We ran r2SCAN+rVV10 on substitutional palladium on the zirconium site (12-fold site) in Te4Zr5 [I4/m, tetragonal] (1 of 15 replaced) and found that its D(E) averaged from about 0.4 eV below to about 0.4 eV above EF is 0.590 states/eV per atom. We ran vdW-DF3-opt1 on a neutral selenium vacancy (site 1 of 3) in ordered Cd0.75Zn0.25Se0.75Te0.25 [Pmm2, orthorhombic] (cell size N_atoms = 32) and found that its calculated widest band gap in the vicinity of the Fermi level is 1.140 eV and its calculated E_gap (HOMO-LUMO) is 1.140 eV. We ran HSE06 on a (010)-oriented Ga2La3Ni4 surface [C2/m, monoclinic] (thickness t = 8.4 Å) and found that its D(E) averaged from about 0.2 eV below to about 0.2 eV above EF is 0.575 states/eV per atom. We ran r2SCAN+rVV10 on a (001)-oriented NiSiW surface [Pnma, orthorhombic] (thickness t = 6.9 Å) (remark: doubtful: it includes the strain energy of another functional's geometry) and found that its surface energy γ is 3.10 J m⁻². When Pd5In [R32] is calculated with PBEsol, the D(E) averaged from about 0.4 eV below to about 0.4 eV above EF is 1.008 states/eV per atom. We ran PBEsol on Ti4Au4AlIn3 [Imm2] and found that its transverse acoustic velocity vT in polycrystalline form is 2.187 km/s and its Debye temperature from elastic constants is 281.0 K. We ran r2SCAN on substitutional indium on the magnesium site (3-fold site) in Ba6Mg7 [R-3m, rhombohedral] (1 of 14 replaced) and found that its D(E) averaged from about 0.4 eV below to about 0.4 eV above EF is 0.978 states/eV per atom. We ran PBEsol on a (010)-oriented GaNb5Sn2 surface [C2/c, monoclinic] (thickness t = 10.6 Å) and found that its D(E) averaged from about 0.2 eV below to about 0.2 eV above EF is 0.849 states/eV per atom. We ran r2SCAN on S substituting for O in Sr2ZrMnO6 [Fm-3m] (1 in 24) (remark: not the ground state) and found that its average distance from the dopant site to its 2 nearest neighbors is 2.238 Å and its change in average atomic volume is 3.466 %. When As3Mg8N2Sb [Amm2, orthorhombic] is calculated with r2SCAN, the volumetric mass density is 3.880 g/cm³, the ⟨dNN⟩ is 2.295 Å, the lattice parameter a is 5.917 Å, the lattice parameter b is 5.911 Å, the unit cell dimension c is 13.93 Å and the mean interatomic distance between antimony and its 9 nearest neighbouring atoms is 2.967 Å. We ran r2SCAN on a (11-20)-oriented CoNiSn4 surface [R-3m, rhombohedral] (thickness t = 6.5 Å) and found that its vacuum work function is 4.49 eV. When substitutional palladium on the tungsten site in O3W [P-42_1m, tetragonal] (1 of 8 replaced) is calculated with TASK, the calculated widest band gap in the vicinity of the Fermi level is 0.685 eV and the calculated E_gap (HOMO-LUMO) is 0.000 eV. As measured, undoped O3W (P21/c) has a band gap of 2.75 eV (crystalline).